Calculated properties

- a-In-Zn-O (In:Zn = 1:3) containing an H_i defect, mean over 3 sites with 1 In + 1 Zn around the site, Fermi level at the conduction band minimum, against ½H2: HSE06 (remark: a learned potential made the glass; not checked against measurements; some of its traps are shallow in r2SCAN, and may ionise in a larger cell) E_f (q = -1, hydride only at q = -1) 1.34 eV
- the gas-phase dissociative electron attachment e⁻ + TeCl(OiPr) → TeCl⁻ + OiPr: ωB97M-V//ωB97X-D3(BJ) (remark: not checked against measurements) 0 K thermochemical threshold energy -0.05 eV
- removal of one neutral iodine atom from gaseous GaCl₂I⁻ to leave GaCl₂⁻: ωB97M-V//ωB97X-D3(BJ) (remark: not checked against measurements) E_diss at 0 K 1.71 eV
- HfSiO₄/Si(001), Si dangling bond (backed by three Si) (charge 0; spin moment 1 μB; 0.6 Å into the Si from the interface; nearest its centre are Si at 0.0 Å, Si at 2.3 Å and Si at 2.3 Å) in a stack: PBEsol on HSE06 geometries (remark: atoms' shifts narrowly missed their lab check; one small model of the interface) change in initial-state Si 2p binding energy caused by the defect at one atom 0.0 Å from its centre 0.21 eV, mean initial-state Si 2p core-level shift (CLS) in binding energy due to the defect for 2 atoms at 2.3 Å from its centre 0.06 eV, change in initial-state Si 2p binding energy caused by the defect at one atom 2.4 Å from its centre 0.00 eV, change in initial-state O 1s binding energy caused by the defect at one atom 3.3 Å from its centre -0.01 eV, change in initial-state Si 2p binding energy caused by the defect at one atom 3.4 Å from its centre 0.06 eV, change in initial-state Si 2p binding energy caused by the defect at one atom 3.5 Å from its centre 0.04 eV
- bare Cu(111), ordered monolayer of the phosphonic acid C6H6F9O3P (R-PO(OH)2 → RPO3H* + ½ H2, R = 1H,1H,2H,2H-perfluorohexyl), 2.6 molecules per nm², 1 per cell: rev-vdW-DF2 no. of gauche bonds in tails 0 per cell, mean count of surface attachment bonds 3 per molecule, average adsorbate–substrate bond length d(O–Cu) 2.14 Å
- Si1 Ti1 [Pnma], C interstitial migration: r²SCAN+rVV10 on rescaled r²SCAN geometries (remark: not checked against measurements; reaching this path from the most stable site may cost more) 3D migration energy barrier Em without zero-point correction 1.81 eV, 3D diffusion barrier with r2SCAN zero-point correction 1.79 eV
- 4H-SiC, defect pair of a vacant C site and Si-site Ti, C_h–Si_k site pair, total magnetization 0 μ_B (q = +2) and 1 μ_B (q = +1): r²SCAN (remark: from an extrapolated curve; such barriers missed their lab check, and real ones can be far lower) classical e⁻ capture barrier (CCD curve crossing, q_initial = +2) 1.91 eV
- bare Pt(111) surface, one impact of a neutral 14.3 eV Xe atom, θi = 45° from the normal, impact parameters b1 = 0.44 Å and b2 = 1.89 Å (both top-layer Pt), Ts = 0 K, depth = 0 at the topmost host atom, negative above: r²SCAN molecular dynamics (remark: one trajectory, not a mean) potential energy change at 1.3 fs -0.07 eV, potential energy change at 16.5 fs -0.11 eV, potential energy change at 30.6 fs -0.11 eV, potential energy change at 44.8 fs 0.03 eV, potential energy change at 59.1 fs 0.78 eV, potential energy change at 74 fs 2.48 eV
- LuPtSn [P-62m], r2SCAN structure: PBEsol + Boltzmann transport with a constant mean free path (remark: not checked against measurements) orbital magnetoresistance with the field perpendicular to the current (three-axis average, field × mean free path = 100 T nm) 0.41 %, orbital magnetoresistance with the field perpendicular to the current (three-axis average, field × mean free path = 1000 T nm) 16 %, three-axis-averaged longitudinal orbital magnetoresistance at Bλ = 100 T·nm 0.15 %, three-axis-averaged longitudinal orbital magnetoresistance at Bλ = 1000 T·nm 4.9 %
- a-In-Ga-O (cation ratio In:Ga = 1:5), O atom (bonded to 1 In and 2 Ga; to 2 In and 2 Ga without the defect; 2.67 Å from the defect) at interstitial H (charge -1; as a hydroxyl; nearest metals Ga at 2.3 Å, Ga at 2.4 Å, In at 2.6 Å, Ga at 2.8 Å and Ga at 3.0 Å): r²SCAN (remark: not checked against measurements; a learned potential made the glass; metals trap two of the electrons, and in HSE06 such forms are almost never as stable as charge +1; without the cell's charged background, about 0.2 eV higher per unit of positive charge; with the core hole its sign may differ) initial-state oxygen 1s core-electron binding energy minus its mean value in the film without defects -0.51 eV, defect-induced initial-state shift in the O 1s binding energy of the same atom -0.91 eV
- Al(CH₃)₃ adsorbate on the NiAl(110) slab with mixed Al–Ni termination and a pre-existing adlayer of 7.5 CH₃ units per nm², surface cell area 0.94 nm²: r²SCAN+rVV10//rev-vdW-DF2 (remark: the same calculation in rev-vdW-DF2 missed its lab check on clean surfaces; it binds differently on the clean surface) ΔE_ads relative to the clean surface (positive = weaker adsorption) 0.42 eV
- RuO3 adsorbed on Ru(0001) precovered with 5.9 N per nm², 1.02 nm² cell: RPBE//rev-vdW-DF2 (remark: the same calculation in rev-vdW-DF2 missed its lab check on clean surfaces) ΔE_ads (negative for stable adsorption) -2.16 eV, ΔE_ads relative to the clean surface (positive = weaker adsorption) 1.40 eV